formula; theory; remark; log10 of the desorption rate constant in s⁻¹ (200 °C); log10 of the desorption rate constant in s⁻¹ (300 °C); log10 of the desorption rate constant in s⁻¹ (400 °C)
BF3 adsorbed on Mo(321); detailed balance with unit sticking on rev-vdW-DF2; this method missed its lab check on binding energies; 8.2; 9.6; 10.4